Relaxed structures from a DFT study of Mg on Zn's site at the Zn core of the 30° Shockley partial in ZnS (F-43m)

They can include metastable forms and reference structures, such as a clean host or a free molecule. Learned potentials proposed many of the starting structures, and made any amorphous part.

The defect in the dipole's cell (MgS288Zn287), relaxed in r2SCAN:
576
Lattice="20.4859 -18.6917 0.9476 19.2474 18.6917 -1.1336 0 0 15.2456" pbc="T T T"
Zn 12.668 9.673 -0.461
Zn 25.903 9.767 -0.525
S 12.691 12.034 -0.463
S 25.897 12.074 -0.487
S 21.556 5.832 -0.36
Zn 17.109 6.576 -0.361
Zn 23.734 6.638 -0.42
S 17.102 8.918 -0.397
S 23.715 8.956 -0.44
Zn 19.302 9.707 -0.392
S 19.316 12.042 -0.376
Zn 14.913 12.787 -0.387
Zn 21.521 12.843 -0.403
Zn 21.613 3.506 -0.274
S 21.553 15.173 -0.339
Zn 17.183 15.931 -0.301
S 24.015 -0.406 -0.073
Zn 19.607 0.386 -0.087
Zn 26.139 0.44 -0.103
Zn 12.994 0.327 -0.02
S 22.004 -3.504 0.093
Zn 17.558 -2.727 0.093
Zn 24.194 -2.745 0.116
S 15.391 -3.516 0.169
S 28.741 -3.455 0.22
Zn 28.734 -5.843 0.309
S 13.265 -6.651 0.357
Zn 11.035 -2.73 0.39
Zn 30.977 -2.797 0.548
Zn 8.856 -5.834 0.555
S 35.446 -3.558 0.63
S 8.84 -3.54 0.64
Zn 4.519 -2.708 0.743
S 37.789 -0.418 0.763
Zn 35.627 0.378 0.803
S 4.586 -0.375 0.85
S 31.131 -0.423 0.865
Zn 2.426 0.409 0.915
Zn 9.136 0.308 0.96
S 35.752 2.709 0.985
Zn 4.837 3.514 1.095
Zn 31.467 3.626 1.132
S 9.327 2.675 1.222
S 31.444 5.915 1.195
Zn 29.224 0.636 1.348
Zn 7.123 6.588 1.255
S 29.253 2.878 1.361
S 11.562 5.759 1.417
Zn 27.022 6.691 1.36
S 27.013 8.992 1.371
Zn 24.813 12.87 1.43
Zn 11.575 3.369 1.466
S 24.855 5.857 1.483
Zn 13.766 6.54 1.496
Zn 20.432 6.606 1.543
S 13.777 8.902 1.453
S 20.415 8.937 1.512
Zn 15.985 9.675 1.506
Zn 22.608 9.738 1.471
S 16.01 12.022 1.519
S 22.612 12.061 1.495
Zn 18.22 12.812 1.534
S 16.121 2.706 1.61
S 22.737 2.717 1.641
Zn 18.302 3.484 1.637
Zn 24.885 3.544 1.562
S 18.244 5.82 1.552
S 18.265 15.15 1.598
Zn 20.479 15.958 1.577
S 20.731 -0.401 1.833
S 27.299 -0.389 1.834
Zn 16.314 0.373 1.821
Zn 22.89 0.393 1.818
S 14.169 -0.412 1.889
S 23.086 -15.945 2.026
S 18.687 -3.506 2.007
S 25.353 -3.493 2.041
Zn 20.867 -2.732 1.987
Zn 18.714 -15.175 2.061
S 18.767 -12.844 2.129
S 25.376 -12.83 2.119
Zn 20.975 -12.054 2.102
S 20.988 -9.718 2.122
Zn 23.194 -8.947 2.128
S 16.556 -6.616 2.149
S 23.185 -6.603 2.092
Zn 18.743 -5.833 2.091
Zn 25.389 -5.849 2.13
Zn 27.559 -2.757 2.089
Zn 14.26 -2.729 2.071
Zn 14.413 -12.034 2.215
S 27.623 -9.739 2.195
Zn 16.586 -8.934 2.168
S 29.849 -6.616 2.232
S 14.393 -9.728 2.252
Zn 29.838 -8.99 2.285
Zn 12.159 -5.866 2.271
S 12.125 -3.581 2.26
Zn 9.97 -8.928 2.395
S 9.954 -6.629 2.444
Zn 32.077 -5.896 2.389
S 32.114 -3.533 2.449
Zn 34.355 -2.777 2.533
S 5.581 -3.507 2.635
Zn 7.796 -2.693 2.566
S 7.837 -0.387 2.748
S 34.482 -0.426 2.691
Zn 38.89 0.392 2.676
S 1.324 -0.395 2.814
Zn 5.708 0.406 2.761
Zn 32.352 0.428 2.75
Zn 34.701 3.522 2.899
S 5.932 2.746 3.002
S 32.483 2.737 3.011
Zn 8.203 3.434 3.113
Zn 30.346 6.691 3.115
S 8.221 5.807 3.168
Zn 28.116 3.645 3.278
S 28.141 5.929 3.257
Zn 10.448 6.539 3.305
S 10.456 8.914 3.256
Zn 25.903 9.767 3.287
S 25.898 12.074 3.324
S 12.766 2.667 3.413
S 14.911 5.801 3.413
Zn 23.734 6.638 3.392
S 17.102 8.918 3.415
S 23.715 8.956 3.372
Zn 12.669 9.669 3.352
Zn 19.303 9.706 3.419
S 12.693 12.029 3.351
S 19.317 12.041 3.436
Zn 14.912 12.793 3.422
Zn 21.521 12.843 3.409
S 26.007 2.746 3.474
Zn 14.953 3.451 3.494
Zn 21.613 3.506 3.538
S 21.556 5.832 3.451
Zn 17.109 6.576 3.451
S 21.554 15.172 3.473
Zn 17.183 15.932 3.508
S 19.443 2.714 3.556
S 10.935 -0.54 3.701
S 17.446 -0.401 3.742
S 24.018 -0.405 3.742
Zn 19.607 0.386 3.725
Zn 26.143 0.441 3.715
Zn 12.994 0.327 3.792
Zn 22.002 -15.168 3.936
S 22.005 -3.503 3.905
Zn 17.558 -2.727 3.905
Zn 24.195 -2.744 3.928
S 19.785 -15.965 3.96
S 22.064 -12.83 4.005
Zn 17.684 -12.053 4.041
Zn 24.283 -12.059 4.024
S 24.304 -9.711 4.037
Zn 19.882 -8.943 4.028
S 19.862 -6.611 3.999
S 26.525 -6.596 4.047
Zn 22.057 -5.842 3.991
S 15.391 -3.516 3.981
S 28.75 -3.447 4.03
S 15.48 -12.851 4.108
S 17.683 -9.727 4.068
Zn 26.52 -8.959 4.092
Zn 15.44 -5.831 4.058
Zn 28.737 -5.836 4.12
Zn 13.288 -8.95 4.167
S 13.265 -6.65 4.17
Zn 11.035 -2.73 4.202
S 11.079 -9.704 4.29
Zn 30.991 -2.784 4.348
Zn 8.856 -5.834 4.367
S 35.443 -3.55 4.436
S 8.84 -3.54 4.451
Zn 4.519 -2.708 4.554
S 31.178 -0.405 4.626
S 37.773 -0.417 4.568
Zn 35.608 0.379 4.609
S 4.586 -0.375 4.662
Zn 2.428 0.409 4.727
Zn 9.137 0.308 4.771
S 35.748 2.708 4.796
Zn 4.838 3.515 4.907
Zn 31.47 3.605 4.933
S 9.327 2.675 5.033
S 31.447 5.897 5
Zn 29.255 0.626 5.138
Zn 7.123 6.588 5.066
S 29.256 2.871 5.168
S 11.563 5.758 5.228
Zn 27.02 6.693 5.174
S 27.012 8.993 5.184
Zn 24.813 12.87 5.241
Zn 11.575 3.369 5.277
S 24.854 5.857 5.296
Zn 13.767 6.539 5.308
S 13.778 8.9 5.265
S 20.415 8.937 5.324
Zn 15.985 9.677 5.316
Zn 22.608 9.737 5.283
S 16.01 12.025 5.328
S 22.612 12.061 5.307
Zn 18.22 12.812 5.345
S 16.12 2.706 5.421
Zn 18.302 3.484 5.448
Zn 24.885 3.544 5.375
S 18.243 5.82 5.363
Zn 20.432 6.606 5.354
S 18.263 15.152 5.408
Zn 20.479 15.958 5.388
S 22.737 2.717 5.453
S 20.731 -0.401 5.645
S 27.324 -0.387 5.644
Zn 16.313 0.373 5.633
Zn 22.891 0.394 5.63
S 14.169 -0.412 5.701
S 23.086 -15.945 5.838
S 18.687 -3.507 5.818
Zn 20.867 -2.732 5.798
Zn 18.711 -15.175 5.871
S 18.764 -12.844 5.94
S 25.376 -12.829 5.931
Zn 20.973 -12.055 5.913
S 20.987 -9.718 5.933
Zn 23.193 -8.947 5.939
S 23.186 -6.602 5.904
Zn 18.742 -5.834 5.902
Zn 25.39 -5.848 5.941
S 25.357 -3.491 5.851
Zn 27.564 -2.757 5.899
Zn 14.26 -2.729 5.883
Zn 14.412 -12.04 6.025
S 27.623 -9.738 6.006
Zn 16.585 -8.937 5.979
S 16.556 -6.618 5.96
S 29.85 -6.615 6.043
S 14.392 -9.733 6.062
Zn 29.838 -8.99 6.095
Zn 12.159 -5.866 6.083
S 12.125 -3.582 6.072
Zn 9.969 -8.927 6.209
Zn 32.076 -5.894 6.198
S 9.954 -6.629 6.256
S 32.113 -3.529 6.255
Zn 34.355 -2.778 6.343
S 5.582 -3.507 6.447
Zn 7.796 -2.693 6.377
S 34.486 -0.428 6.505
Zn 32.359 0.427 6.539
Zn 38.882 0.39 6.481
S 1.318 -0.394 6.623
S 7.838 -0.387 6.559
Zn 5.709 0.407 6.572
Zn 34.7 3.522 6.711
S 5.932 2.746 6.813
S 32.485 2.734 6.82
Zn 8.204 3.434 6.924
Zn 30.349 6.681 6.92
S 8.222 5.807 6.979
Zn 28.12 3.639 7.087
S 28.143 5.923 7.067
Zn 10.448 6.539 7.117
S 10.456 8.914 7.066
Zn 25.902 9.768 7.099
S 25.897 12.075 7.137
S 12.766 2.667 7.225
S 14.911 5.801 7.226
Zn 23.732 6.639 7.204
S 17.102 8.918 7.225
S 23.714 8.956 7.184
Zn 12.669 9.669 7.163
Zn 19.302 9.706 7.23
S 12.693 12.029 7.16
S 19.317 12.041 7.247
Zn 14.912 12.792 7.233
Zn 21.521 12.843 7.219
S 26.009 2.743 7.285
Zn 14.953 3.451 7.306
Zn 21.612 3.507 7.349
S 21.555 5.832 7.263
Zn 17.109 6.576 7.262
S 21.554 15.172 7.283
Zn 17.183 15.932 7.319
S 19.442 2.714 7.368
S 10.935 -0.54 7.513
Zn 19.605 0.386 7.535
Zn 26.152 0.438 7.521
S 17.445 -0.401 7.553
S 24.024 -0.404 7.55
Zn 12.994 0.328 7.603
Zn 22 -15.169 7.747
S 22.005 -3.503 7.715
Zn 17.557 -2.728 7.716
Zn 24.196 -2.744 7.738
S 19.781 -15.966 7.77
S 22.063 -12.83 7.816
Zn 24.281 -12.06 7.835
S 24.303 -9.711 7.848
Zn 19.882 -8.943 7.839
S 19.862 -6.611 7.81
Zn 22.057 -5.842 7.802
S 15.39 -3.517 7.792
S 28.749 -3.45 7.842
S 15.48 -12.851 7.92
Zn 17.684 -12.053 7.853
S 17.683 -9.728 7.879
Zn 26.52 -8.961 7.903
S 26.525 -6.597 7.858
Zn 15.439 -5.832 7.869
Zn 28.737 -5.839 7.931
Zn 13.288 -8.953 7.977
S 13.265 -6.653 7.98
Zn 11.035 -2.73 8.013
S 11.079 -9.711 8.099
Zn 8.855 -5.833 8.179
S 35.443 -3.55 8.246
Zn 30.99 -2.787 8.155
S 8.84 -3.539 8.263
Zn 4.52 -2.708 8.365
S 31.175 -0.407 8.406
S 37.773 -0.417 8.378
Zn 35.608 0.378 8.423
S 4.587 -0.375 8.472
Zn 2.428 0.409 8.534
Zn 9.137 0.308 8.583
S 35.747 2.707 8.608
Zn 4.837 3.514 8.717
Zn 31.471 3.601 8.745
S 9.327 2.675 8.845
S 31.447 5.894 8.81
Zn 29.256 0.621 8.945
Zn 7.123 6.587 8.877
S 29.257 2.866 8.98
S 11.562 5.759 9.04
Zn 27.02 6.691 8.982
S 27.012 8.991 8.993
Zn 11.575 3.369 9.088
S 24.854 5.856 9.106
Zn 13.766 6.54 9.12
S 13.777 8.902 9.078
S 20.414 8.937 9.135
Zn 15.985 9.675 9.127
Zn 22.607 9.738 9.095
S 16.01 12.022 9.137
S 22.611 12.061 9.119
Zn 24.813 12.871 9.053
S 16.12 2.706 9.233
Zn 24.886 3.543 9.184
S 18.243 5.82 9.175
Zn 20.431 6.607 9.166
Zn 18.22 12.812 9.156
S 18.265 15.15 9.217
Zn 20.48 15.958 9.198
S 22.737 2.717 9.263
Zn 18.301 3.485 9.26
Zn 16.313 0.373 9.444
Zn 22.89 0.393 9.436
S 14.169 -0.412 9.512
S 20.731 -0.401 9.454
S 27.325 -0.391 9.456
S 23.086 -15.945 9.648
S 18.687 -3.508 9.629
Zn 20.867 -2.733 9.609
Zn 18.71 -15.175 9.682
S 25.376 -12.83 9.741
Zn 20.972 -12.055 9.725
S 20.986 -9.719 9.744
S 23.184 -6.603 9.715
Zn 18.742 -5.835 9.714
S 25.353 -3.494 9.662
Zn 27.56 -2.762 9.708
Zn 14.26 -2.729 9.694
S 18.763 -12.845 9.752
Zn 14.412 -12.041 9.837
S 27.622 -9.74 9.817
Zn 16.585 -8.937 9.79
Zn 23.192 -8.948 9.75
S 16.555 -6.619 9.772
Zn 25.388 -5.85 9.752
S 14.392 -9.734 9.874
Zn 29.838 -8.993 9.906
S 29.849 -6.619 9.854
Zn 12.159 -5.867 9.893
S 12.125 -3.582 9.883
Zn 9.969 -8.929 10.017
Zn 32.075 -5.898 10.007
S 9.954 -6.63 10.066
S 32.112 -3.535 10.061
Zn 34.353 -2.779 10.154
Zn 7.796 -2.693 10.189
S 5.581 -3.506 10.259
S 34.482 -0.428 10.318
Zn 32.352 0.423 10.323
Zn 38.892 0.392 10.286
S 1.325 -0.395 10.431
S 7.837 -0.387 10.371
Zn 5.707 0.406 10.383
Zn 34.7 3.521 10.524
S 5.932 2.746 10.624
S 32.483 2.729 10.634
Zn 8.203 3.434 10.735
Zn 30.348 6.686 10.727
S 8.221 5.807 10.791
Zn 28.119 3.641 10.896
S 28.142 5.925 10.877
Zn 10.448 6.539 10.928
S 10.455 8.914 10.878
Zn 25.903 9.767 10.91
S 25.897 12.074 10.948
S 12.766 2.667 11.037
S 14.911 5.801 11.037
Zn 23.733 6.638 11.015
S 17.102 8.918 11.037
S 23.715 8.956 10.995
Zn 12.668 9.672 10.976
Zn 19.302 9.707 11.042
S 12.69 12.034 10.974
Zn 14.913 12.787 11.042
Zn 21.52 12.843 11.031
S 26.009 2.743 11.095
Zn 14.953 3.451 11.117
S 21.556 5.832 11.074
Zn 17.109 6.576 11.074
S 19.316 12.042 11.059
S 21.553 15.173 11.096
Zn 17.185 15.931 11.129
S 19.442 2.714 11.179
Zn 21.612 3.506 11.16
S 10.935 -0.54 11.324
Zn 19.606 0.386 11.346
Zn 26.139 0.436 11.325
S 17.446 -0.401 11.365
S 24.016 -0.407 11.359
Zn 12.994 0.327 11.414
S 22.004 -3.505 11.527
Zn 17.558 -2.727 11.527
Zn 24.194 -2.746 11.549
S 19.783 -15.965 11.58
Zn 22.001 -15.169 11.558
S 22.063 -12.831 11.627
Zn 24.281 -12.061 11.646
S 19.861 -6.612 11.622
Zn 22.056 -5.843 11.614
S 15.39 -3.517 11.603
S 15.479 -12.852 11.732
Zn 17.683 -12.054 11.665
S 17.682 -9.728 11.691
S 24.301 -9.713 11.66
Zn 26.518 -8.965 11.714
Zn 19.881 -8.944 11.651
S 26.519 -6.603 11.67
Zn 28.731 -5.851 11.743
Zn 15.439 -5.832 11.68
S 28.733 -3.467 11.652
Zn 13.288 -8.952 11.788
S 13.265 -6.651 11.791
Zn 11.035 -2.731 11.825
S 11.079 -9.708 11.908
Zn 8.856 -5.835 11.989
Zn 30.97 -2.808 11.953
S 35.447 -3.558 12.051
S 8.84 -3.54 12.074
S 31.097 -0.432 12.142
Zn 4.519 -2.707 12.177
S 37.793 -0.418 12.182
Zn 35.633 0.379 12.226
S 4.586 -0.375 12.284
Zn 2.426 0.409 12.348
Zn 9.136 0.308 12.394
S 35.75 2.71 12.42
Zn 4.837 3.514 12.529
Zn 31.472 3.616 12.558
S 31.445 5.906 12.617
Zn 29.206 0.627 12.713
S 9.327 2.675 12.656
Zn 7.124 6.588 12.689
S 29.256 2.868 12.791
Zn 27.022 6.691 12.794
S 27.013 8.991 12.805
Zn 11.574 3.369 12.9
S 11.562 5.759 12.851
S 24.855 5.856 12.917
Zn 13.766 6.54 12.931
S 13.777 8.901 12.888
S 20.414 8.937 12.947
Zn 15.985 9.676 12.94
Zn 22.608 9.738 12.906
S 22.612 12.061 12.93
Zn 24.813 12.87 12.864
S 16.121 2.706 13.044
Zn 24.885 3.543 12.995
S 18.243 5.82 12.986
Zn 20.432 6.607 12.977
S 16.009 12.023 12.951
Zn 18.219 12.813 12.968
S 18.262 15.152 13.031
Zn 20.478 15.958 13.011
S 22.737 2.716 13.074
Zn 18.302 3.484 13.071
Zn 22.889 0.393 13.249
S 14.169 -0.412 13.324
S 20.73 -0.401 13.266
S 27.3 -0.396 13.264
Zn 16.314 0.373 13.255
S 18.687 -3.507 13.44
Zn 20.866 -2.732 13.421
S 23.085 -15.946 13.46
Zn 18.712 -15.175 13.493
Zn 20.974 -12.055 13.536
S 23.183 -6.604 13.526
Zn 18.742 -5.834 13.525
S 25.35 -3.496 13.475
Zn 27.557 -2.765 13.521
Zn 14.26 -2.729 13.505
S 18.766 -12.844 13.563
S 25.376 -12.83 13.553
Zn 14.413 -12.037 13.648
S 20.987 -9.719 13.556
S 27.623 -9.739 13.629
Zn 16.586 -8.935 13.602
Zn 23.193 -8.948 13.562
S 16.556 -6.617 13.583
Zn 25.387 -5.852 13.564
S 14.392 -9.73 13.685
Zn 29.839 -8.99 13.719
S 29.85 -6.615 13.667
Zn 12.159 -5.867 13.705
S 12.125 -3.582 13.694
Zn 9.97 -8.929 13.829
Zn 32.074 -5.881 13.821
S 9.954 -6.63 13.878
S 32.109 -3.509 13.877
Zn 34.373 -2.789 13.965
Zn 7.796 -2.693 14
S 5.581 -3.507 14.07
S 34.556 -0.452 14.122
Mg 32.327 0.397 14.138
Zn 38.886 0.389 14.105
S 1.322 -0.394 14.246
S 7.837 -0.387 14.182
Zn 5.708 0.406 14.195
Zn 34.711 3.541 14.338
S 5.932 2.746 14.436
S 32.492 2.794 14.459
Zn 8.203 3.434 14.547
Zn 30.349 6.685 14.543
S 8.221 5.807 14.603
Zn 28.117 3.639 14.71
S 28.143 5.924 14.688
Zn 10.448 6.539 14.74
S 10.456 8.915 14.69
S 12.766 2.667 14.848
S 14.911 5.801 14.848
S 26.007 2.744 14.907
Zn 14.953 3.451 14.928
S 19.443 2.714 14.99
S 10.935 -0.54 15.135
S 17.446 -0.401 15.176
S 19.783 -15.966 15.392
Zn 22.001 -15.17 15.37
S 22.064 -12.831 15.439
S 19.862 -6.609 15.433
Zn 22.057 -5.841 15.426
S 15.488 -12.835 15.544
Zn 24.282 -12.06 15.458
Zn 17.691 -12.046 15.476
S 17.686 -9.722 15.502
S 24.303 -9.712 15.471
Zn 26.519 -8.962 15.526
Zn 19.885 -8.941 15.462
S 26.522 -6.599 15.481
Zn 15.44 -5.831 15.492
Zn 13.288 -8.951 15.6
S 11.079 -9.707 15.72
